Computed values

When Cs2MgC2O6 [R-3m] is calculated with MACE-MPA-0 (machine-learned potential) (remark: without LO-TO splitting), the maximum zone-center phonon frequency (no LO-TO splitting) is 1357 cm⁻¹.